## Cd₃Hg₂ZnS₆ (No. 156), Cl_{S} defect (next to 4 Cd), 1 out of 18
r²SCAN results
lattice constant a: 4.140 angstrom
c: 20.32 angstrom
⟨d⟩ from the doped site to its 4 NNs: 2.783 angstrom
volumetric strain based on volume per atom: 2.074 %

## CaSb2O4 (C2/m)
r2SCAN+rVV10 results
electron band mass: 0.92 mₑ

## Mg2Ge2SbAs3 (C2)
mBEEF results
orientationally averaged effective hole mass (harmonic average): 0.182 mₑ

## Ag₂PO₄ (No. 139), V_{O}⁰ defect, 28-atom host supercell
r²SCAN results
mean outward NN displacement Δr around the defect: -0.206 angstrom
greatest distance moved by any host atom: 0.864 angstrom

## HfZr₁₂Al₃ (No. 123), Hf_{Al}⁰ defect (site 1 of 2), 32-atom host supercell
HSE06 results
electronic DOS in a window of about ±0.4 eV centered on the Fermi energy: 0.840 states/eV per atom

## Pt₅AlSi (No. 123), Pt_{Al}⁰ defect, 28-atom host supercell
TM results
electronic DOS in a window of about ±0.4 eV centered on the Fermi energy: 0.573 states/eV per atom

## CuInSn, (101) film, slab thickness ca. 11 Å, Miller indices {111} in the underlying cubic lattice, Au substitution at the outermost In positions
r²SCAN results
vacuum work function: 4.59 eV

## Sr₃ZnN (No. 221), V_{Zn}⁰ defect, 35-atom simulation cell, with respect to the elemental phases
SOGGA results
remark: doubtful: it includes the strain energy of another functional's geometry
defect formation enthalpy ΔH_f: 0.22 eV

## HfTiTe4 (Imma), (110) surface, 11.0 Å film
HSE06 results
calculated band gap E_g: 0.35 eV

## ordered GaSe₀.₂₅S₀.₇₅ (No. 187), Pb_{Ga} defect (site 4 of 4), 1 out of 24
LDA results
remark: doubtful
total spin magnetic moment of the cell: 0.249 μB
maximum atom-resolved spin moment: 0.030 μB

## TiSiO₄ (titanium orthosilicate) (No. 14), (010)-oriented surface, 8.8 Å thick film
PBEsol results
calculated band gap E_g: 2.23 eV

## TiRhCo2 (P4/mmm)
r²SCAN results
lattice constant a: 3.635 angstrom
c: 3.665 angstrom

## η-carbide-type Ti₄Cu₂O, Zr_{Ti} defect (6-fold site), 1 out of 16
HSE06 results
electronic DOS in a window of about ±0.4 eV centered on the Fermi energy: 0.334 states/eV per atom
near-E_F spin polarization: -10.79 %
total spin magnetic moment of the cell: 10.3 μB
maximum atom-resolved spin moment: 0.519 μB

## Ti2C (R-3m), N substituting for C, 1 in 12
PET-MAD-S 1.6 (machine-learned potential) results
substitutional energy: -2.08 eV

## NbNi₂ (No. 139), V_{Ni}⁰ defect, 27-atom simulation cell, Ni-rich chemical potentials
r²SCAN results
defect formation enthalpy ΔH_f: 1.75 eV

## ordered BiSbS₀.₅Te₂.₅ (No. 8)
rev-vdW-DF2 results
calculated largest energy gap near the Fermi level: 0.277 eV
calculated E_LUMO − E_HOMO: 0.277 eV